Calculated properties

- C at the Σ5 CSL twist boundary on the (001) plane of fcc Cu, interstitial, 1.56 solute atoms/nm²: r2SCAN + Landauer transport (remark: this method missed its lab check on pure metals' clean boundaries; the solute changed the boundary's structure; may not be converged) additional specific resistance due to the solute 0.088 fΩ m², area-specific resistance 0.246 fΩ m², mean electron reflectivity 21.4 %, ballistic Landauer conductance per unit area 0.8706 ×10¹⁵ S/m²